Calculated properties

At the WC level, $\mathrm{N_{C}}$ (site 1 of 2) in Hf$_{2}$TiC$_{3}$ in Immm (6.67% N substitution) shows a density of states within about 0.4 eV of the Fermi level of 0.159 states/eV per atom.
According to DFT-PBEsol, $\mathrm{Co_{Fe}}$ in FeNiB$_{2}$ in Amm2 (25% Co substitution) has a density of states within about 0.4 eV of the Fermi level of 0.473 states/eV per atom, a spin polarisation near the Fermi level of -4.63 %, a net spin moment of the cell of 2.613 μB and a largest spin moment on one atom of 1.009 μB.
At the LAK level, a neutral In vacancy (site 1 of 3) in In3GaAs2Sb2 in Pm (32-atom cell) shows a density of states within about 0.4 eV of the Fermi level of 0.189 states/eV per atom.
At the DFT-PBE level, neutral $\mathrm{V_{S}}$ in TaSnS$_{2}$ in P6$_{3}$/mmc (cell size N$_{atoms}$ = 32) (remark: doubtful) shows a density of states within about 0.4 eV of the Fermi level of 0.351 states/eV per atom.
According to DFT (r2SCAN), $\mathrm{In_{Pd}}$ (site 4 of 4) in Pd$_{7}$Ga$_{3}$ in C2/m (7.14% In substitution) has a density of states within about 0.4 eV of the Fermi level of 0.309 states/eV per atom.
At the GFN1-xTB (tight binding) level, $\mathrm{B_{Si}}$ (site 1 of 3) in Si$_{3}$C in Imm2 (1.85% B substitution) shows a density of states within about 0.4 eV of the Fermi level of 0.139 states/eV per atom.
According to DFT-PBEsol, Ru7B3 in P63mc has a density of states within about 0.4 eV of the Fermi level of 0.859 states/eV per atom.
At the DFT-PBEsol level, AuAg9InSn in P4mm shows a density of states within about 0.4 eV of the Fermi level of 0.288 states/eV per atom.
At the DFT (LDA) level, $\mathrm{P_{S}}$ in NbWS$_{2}$Se$_{2}$ in P$\bar{6}$m2 (25% P substitution) shows a density of states within about 0.4 eV of the Fermi level of 0.380 states/eV per atom.
At the DFT (r2SCAN) level, Na substituting for Ca in CaPd5 in P6/mmm (under +1.6% of biaxial strain in the (0001) plane, 1 in 6) shows a density of states within about 0.4 eV of the Fermi level of 0.787 states/eV per atom.
At the DFT-PBEsol level, TiWTa2Ge4Si4 in C222 shows a density of states within about 0.4 eV of the Fermi level of 0.385 states/eV per atom and an energy of mixing from TiTaGe2Si2 and WTaGe2Si2 in the F222 structure of -0.421 meV/atom.
According to DFT-PBEsol, $\mathrm{Al_{Si}}$ in cobalt disilicide in I4/mmm (-1.2% (001) epitaxial strain, dopant fraction 1/16) has a density of states within about 0.4 eV of the Fermi level of 0.404 states/eV per atom.
According to DFT-PBE, neutral $\mathrm{V_{Ta}}$ in Ta$_{6}$CN$_{2}$ in P$\bar{3}$1m (cell size N$_{atoms}$ = 27) has a density of states within about 0.4 eV of the Fermi level of 0.375 states/eV per atom.
At the vdW-DF2 level, Ga$_{2}$NAs in P3m1 shows a density of states within about 0.4 eV of the Fermi level of 0.105 states/eV per atom.
At the PBE+D3(BJ) level, InGaB$_{6}$N$_{4}$P$_{4}$ in Cm shows a density of states within about 0.4 eV of the Fermi level of 0.109 states/eV per atom.
According to DFT-PBEsol, neutral $\mathrm{Ti_{i}}$ in Ti$_{3}$Ag in P6$_{3}$/mmc (cell size N$_{atoms}$ = 24) has a density of states within about 0.4 eV of the Fermi level of 1.256 states/eV per atom.